DFT results

Compound  Space group  Method  Compression modulus [GPa]
LiScAuTl  F4̄3m  PET-MAD-S 1.6 (machine-learned potential)  71
Gd₂La₂ON₃  Pm  r2SCAN  144
Pt₂ZnAl  P4/mmm  PBEsol  208
TaPtCuZn  F-43m  HSE06  200
K₂NaTa₃O₉  P3̄m1  MACE-MPA-0+D3(BJ) (machine-learned potential)  185
B₄P₂AsSb  Amm2  PET-OMAD-S+D3(BJ) (machine-learned potential)  143
ordered VNi₂Al₀.₅Ga₂.₅  I4/mmm  PBEsol  172
Rb₅H₄Cl  Immm  SevenNet-0 (machine-learned potential)  13
RbLi₂ScAs₂  P3̄m1  PBEsol  36
WPtCd  P4/nmm  HSE06  157
AgTaTe₃  Cmcm  PBEsol  68
Al4PAs3  Amm2  PET-OMAD-S (machine-learned potential)  71
La4NAsSb2  P2/m  PBEsol  72
ordered Al₁.₅Ga₀.₅O₃  Cm  PBEsol  187
SrMgZnGa2  I-4m2  HSE06  47
MgInGa₄S₈  F4̄3m  MACE-MPA-0 (machine-learned potential)  74
ordered Sc₀.₄Ga₀.₄In₀.₂N  Immm  PBE0  217
Ba₃Sr₃P₃ICl₂  Cm  PET-OMat-S (machine-learned potential)  27
LaAg5  P6/mmm  HSE06  73
ScLiGaAl  Pmmm  HSE06  68
YAgAs  P6₃/mmc  MACE-MPA-0 (machine-learned potential)  82
BeAg₂TiSe₄  I4̄2m  SevenNet-l3i5 (machine-learned potential)  52
half-Heusler ScNiSb  -  r2SCAN  112
AgCdIrH₆  F4̄3m  PET-MAD-S 1.6 (machine-learned potential)  82